{"compound": "Y6Ir2Te3Se", "space_group": "#12", "method": "r2SCAN+rVV10", "density of states at the Fermi level with spin-orbit coupling [per eV per atom]": 0.26}
{"compound": "strontium iridium vanadium oxide (SrIrV2O8)", "space_group": "#164", "method": "DFT-r2SCAN", "density of states at the Fermi level with spin-orbit coupling [per eV per atom]": 0.36}
{"compound": "yttrium bismuth antimonide (Y5BiSb4)", "space_group": "#71", "method": "r2SCAN+rVV10", "density of states at the Fermi level with spin-orbit coupling [per eV per atom]": 0.13}
{"compound": "MgPdCuAu", "space_group": "Pmmm", "method": "DFT-r2SCAN", "density of states at the Fermi level with spin-orbit coupling [per eV per atom]": 0.20}
{"compound": "La6Sb5As", "space_group": "C2/m", "method": "r2SCAN+rVV10", "density of states at the Fermi level with spin-orbit coupling [per eV per atom]": 0.09}
{"compound": "lead iridium bromide (PbIrBr6)", "space_group": "#12", "method": "r2SCAN+rVV10", "density of states at the Fermi level with spin-orbit coupling [per eV per atom]": 0.45}
{"compound": "nickel chromium telluride (NiCr2Te4)", "space_group": "#227", "method": "DFT-r2SCAN", "density of states at the Fermi level with spin-orbit coupling [per eV per atom]": 0.59}
{"compound": "Hf2TiAl", "space_group": "P4/mmm", "method": "DFT-r2SCAN", "density of states at the Fermi level with spin-orbit coupling [per eV per atom]": 0.86, "E_coh with spin-orbit coupling [eV atom⁻¹]": 5.31}
{"compound": "ordered Zr0.75Ti0.25Bi", "space_group": "#59", "method": "r2SCAN+rVV10", "density of states at the Fermi level with spin-orbit coupling [per eV per atom]": 0.58}
{"compound": "calcium zinc bismuth antimonide (CaZn2BiSb)", "space_group": "#156", "method": "r2SCAN+rVV10", "density of states at the Fermi level with spin-orbit coupling [per eV per atom]": 0.04}
{"compound": "intermetallic Sc4Ni2Ir", "space_group": "#166", "method": "DFT-r2SCAN", "density of states at the Fermi level with spin-orbit coupling [per eV per atom]": 0.43, "E_coh with spin-orbit coupling [eV atom⁻¹]": 5.10}
{"compound": "Zr3PdPt2Ga2Al", "space_group": "Amm2", "method": "DFT-r2SCAN", "density of states at the Fermi level with spin-orbit coupling [per eV per atom]": 0.24}
{"compound": "intermetallic TiAu3Al", "space_group": "#221", "method": "DFT-r2SCAN", "density of states at the Fermi level with spin-orbit coupling [per eV per atom]": 0.59}
{"compound": "RaRu2As2", "space_group": "I4/mmm", "method": "DFT-r2SCAN", "density of states at the Fermi level with spin-orbit coupling [per eV per atom]": 0.35}
{"compound": "HfRu6P4", "space_group": "P-6m2", "method": "DFT-r2SCAN", "density of states at the Fermi level with spin-orbit coupling [per eV per atom]": 0.37, "E_coh with spin-orbit coupling [eV atom⁻¹]": 5.86}
{"compound": "intermetallic Fe14IrZn", "space_group": "#65", "method": "DFT-r2SCAN", "density of states at the Fermi level with spin-orbit coupling [per eV per atom]": 0.48, "E_coh with spin-orbit coupling [eV atom⁻¹]": 4.56}
{"compound": "Y4Sb2PTe", "space_group": "#10", "method": "r2SCAN+rVV10", "density of states at the Fermi level with spin-orbit coupling [per eV per atom]": 0.24}
{"compound": "zirconium platinum silicide (Zr2Pt5Si3)", "space_group": "#36", "method": "DFT-r2SCAN", "density of states at the Fermi level with spin-orbit coupling [per eV per atom]": 0.35, "E_coh with spin-orbit coupling [eV atom⁻¹]": 6.07}
{"compound": "indium hafnium sulfide (InHf4S8)", "space_group": "#166", "method": "r2SCAN+rVV10", "density of states at the Fermi level with spin-orbit coupling [per eV per atom]": 0.31}
{"compound": "intermetallic Ta2V2Mo3", "space_group": "#12", "method": "DFT-r2SCAN", "density of states at the Fermi level with spin-orbit coupling [per eV per atom]": 0.83}
{"compound": "calcium lanthanum scandium telluride (CaLa2ScTe4)", "space_group": "#10", "method": "r2SCAN+rVV10", "density of states at the Fermi level with spin-orbit coupling [per eV per atom]": 0.59}
{"compound": "intermetallic Fe2Ni2Pd2Pt", "space_group": "#12", "method": "DFT-r2SCAN", "density of states at the Fermi level with spin-orbit coupling [per eV per atom]": 0.71}
{"compound": "intermetallic HfCoCu", "space_group": "#63", "method": "DFT-r2SCAN", "density of states at the Fermi level with spin-orbit coupling [per eV per atom]": 0.71, "E_coh with spin-orbit coupling [eV atom⁻¹]": 5.04}
{"compound": "intermetallic CuAgAu2", "space_group": "#25", "method": "DFT-r2SCAN", "density of states at the Fermi level with spin-orbit coupling [per eV per atom]": 0.26}
{"compound": "intermetallic Dy5Tl3", "space_group": "#140", "method": "DFT-r2SCAN", "density of states at the Fermi level with spin-orbit coupling [per eV per atom]": 0.56}
{"compound": "intermetallic Pd4Ag3Bi2", "space_group": "#164", "method": "DFT-r2SCAN", "density of states at the Fermi level with spin-orbit coupling [per eV per atom]": 0.36}
{"compound": "intermetallic Sc3ZrBi2", "space_group": "#115", "method": "DFT-r2SCAN", "density of states at the Fermi level with spin-orbit coupling [per eV per atom]": 0.82}
{"compound": "europium platinum boride (EuPt4B)", "space_group": "#191", "method": "DFT-r2SCAN", "density of states at the Fermi level with spin-orbit coupling [per eV per atom]": 0.98}
{"compound": "intermetallic Ti5TaAl2", "space_group": "#55", "method": "DFT-r2SCAN", "density of states at the Fermi level with spin-orbit coupling [per eV per atom]": 0.77, "E_coh with spin-orbit coupling [eV atom⁻¹]": 4.99}
{"compound": "strontium bismuth copper oxide (SrBi4Cu3O12)", "space_group": "#204", "method": "DFT-r2SCAN", "density of states at the Fermi level with spin-orbit coupling [per eV per atom]": 0.10}
{"compound": "chi-WCo3", "method": "DFT-r2SCAN", "density of states at the Fermi level with spin-orbit coupling [per eV per atom]": 0.68, "E_coh with spin-orbit coupling [eV atom⁻¹]": 5.28}
{"compound": "Co2IrPd", "space_group": "P4/mmm", "method": "DFT-r2SCAN", "density of states at the Fermi level with spin-orbit coupling [per eV per atom]": 0.76}